First-principles data

Task: estimate the DFT (r2SCAN) result for LaGaGe2O7 (P21/c).
Answer: calculated density 5.50 g/cm3, energy relative to the most stable decomposition products 4 meV per atom and cohesive energy 5.51 eV atom⁻¹

Q: What does HSE06, as a correction to r2SCAN+rVV10 give for the Ag2HgGeTe3Se (11-2) surface (Cm)?
A: The HSE06 ionisation potential (IP) is 5.26 eV and the electron affinity χ calculated with HSE06 is 4.65 eV.

Q: What does hybrid DFT (HSE06) give for MgB2O4 (magnesium metaborate) (Pbcn)?
A: The calculated minimum direct band gap is 7.39 eV.

Q: What does the study of doping limits (r2SCAN+rVV10, against HSE06's band edges) give for Mg5Te4S (I-4m2)?
A: The n-type doping limit below the CBM is -0.308 eV and the E_pin(p-type) − E_VBM is 0.33 eV.

Task: estimate the G₀W₀@r2SCAN, with the vacuum from r2SCAN result for the (100) surface of BiScO4 (P2/c) (atoms: as cut).
Answer: E_vac − E_VBM at the G0W0 level 6.39 eV and electron affinity χ at the G_0W_0 level 3.69 eV

Task: estimate the DFT (r2SCAN) result for the Ti2ZnAl (110) surface (P4/mmm).
Answer: electron work function 3.96 eV

Task: estimate the DFT (r2SCAN) result for Pt15Sc16RhO56 (R-3m) (remark: the magnetic order is undecided).
Answer: maximum magnetic moment on an individual atom 0.51 Bohr magnetons and J_s 0.01 T

Task: estimate the r2SCAN+rVV10 result for AuSb (Pmma).
Answer: mean atomic volume 22.3 A^3/atom

Q: What does hybrid DFT (HSE06) give for MnMo3Sb4O4F36 (P1)?
A: The calculated bandgap is 2.96 eV.

Task: estimate the DFT-PBEsol result for the Ti4As3 (411) surface (I-43d).
Answer: surface energy per unit area 1.60 J/m²

Q: What does r2SCAN+rVV10 give for the Zn3In2Te6 (10-10) surface (R3)?
A: The surface energy per unit area is 0.47 J/m².

Q: What does DFT (r2SCAN) give for a dilute Fe solute in Cr3Si4 (I4/mmm)?
A: The solution energy of Fe is 0.17 eV, the enthalpy of solution of Fe at saturation is 0.40 eV and the volume change per Fe solute atom is 0.6 Å3.

Task: estimate the DFT (r2SCAN) result for TmNi3Ga2 (P6/mmm).
Answer: mean atomic volume 14.4 A^3/atom

Q: What does r2SCAN+U (on a learned potential's structures, which DFT didn't relax again where its forces were small, with any size correction from that potential's own relaxations) give for Na3CrF6 (trisodium hexafluorochromate) (P21/c) (ion: F, by: vacancy, directions: 1) (remark: here with no correction for the supercell's size)?
A: The E_m(V_F) along the lowest-barrier path is 0.40 eV.

Q: What does r2SCAN+rVV10 give for Si3Te2Se (P-3m1)?
A: The magnetic moment per atom is 0.00 μ_B/atom.

Task: estimate the DFT (r2SCAN) result for SrCa3O4 (Pm-3m).
Answer: electronic dielectric constant 3.53, lowest zone-centre optical mode frequency 153 cm^-1 and frequency of the highest optical mode at the Γ point (LO–TO splitting included) 545 cm^-1

Q: What does DFT (r2SCAN) give for Y2Hf2N3 (C2/m)?
A: The shear modulus G is 114 GPa and the Young's modulus is 278 GPa.

Task: estimate the the study of a defect (r2SCAN+rVV10, against HSE06's band edges) result for interstitial Ni in AgIn3Sb2Te2 (P-4m2).
Answer: formation energy of the defect with the Fermi level at mid-gap, under growth conditions that favour it 1.81 eV and midgap interstitial formation energy E_form relative to the elemental phase 1.19 eV

Task: estimate the r2SCAN+rVV10 result for the Cd2Sn2SbP3 (001) surface (C2) (remark: may be polar).
Answer: surface energy per unit area 0.75 J/m²

Task: estimate the DD-r2SCANH with spin-orbit coupling result for Ba8In8O19 (Cm).
Answer: calculated bandgap 3.32 eV

Q: What does DFT (r2SCAN) give for the Y2Pt4AlSi3 (112) surface (P-4m2)?
A: The surface energy per unit area is 1.38 J/m².

Task: estimate the DFT (r2SCAN) result for Sc2NiGa3 (Cm).
Answer: magnetic moment per atom 0.00 μ_B/atom

Q: What does DFT (r2SCAN) give for the YPt2Zn3 (30-31) surface (P6/mmm)?
A: The surface energy per unit area is 1.46 J/m².

Q: What does DFT (r2SCAN) give for the AgBi4Cu3W8O32 (100) surface (P-1) (remark: perhaps lowered by a distortion)?
A: The surface energy per unit area is 0.51 J/m².

Q: What does DD-RSH-CAM give for RbClF (P4/mmm)?
A: The calculated band gap energy E_g from DD-RSH-CAM is 6.46 eV.

Q: What does DFT (r2SCAN) give for a dilute Mn solute in Ru5Si3 (Pbam)?
A: The solution energy of Mn is -0.50 eV, the enthalpy of solution of Mn at saturation is 0.53 eV and the volume change per Mn solute atom is 0.1 Å3.

Task: estimate the r2SCAN+rVV10 result for CsZnI3 (Cmc21).
Answer: formation energy per atom -1.15 eV atom⁻¹

Task: estimate the DFT-PBEsol result for Hf2IrN2 (I4/mmm).
Answer: mean atomic volume 12.1 A^3/atom

Q: What does DFT (r2SCAN) give for MnBe7Sn8Sb16 (I-4)?
A: The calculated bandgap is 0.34 eV.

Task: estimate the the study of a defect (r2SCAN, against HSE06's band edges) result for Ni_i in La3Ga5O12 (lanthanum gallium garnet) (Ia-3d).
Answer: formation energy of the defect with the Fermi level at mid-gap, under growth conditions that favour it 2.28 eV and midgap interstitial formation energy E_form relative to the elemental phase 2.28 eV

Task: estimate the r2SCAN+rVV10 result for neutral Va_S in Sc2GeS (I41/amd) (S-rich limit).
Answer: E_form 4.83 eV

Q: What does DFT (r2SCAN) give for SmPd3Se4 (Pm-3n)?
A: The calculated density is 7.54 g/cm3, the energy relative to the most stable decomposition products is 14 meV per atom and the total DOS at the Fermi energy is 0.40 per eV per atom.